With MACE-MPA-0 (machine-learned potential), we obtain for In2NAs [Pmn21] a lowest optical phonon at the zone centre (negative if imaginary) of 42.87 cm⁻¹.
Calculations on beta-Li3Sb (under biaxial strain of -1.2% in the (111) plane) with PBE yield a lowest optical phonon at the zone centre (negative if imaginary) of 170.4 cm⁻¹, a mean electronic relative permittivity of 10.13 and a long-wavelength refractive index (mean over directions) of 3.183.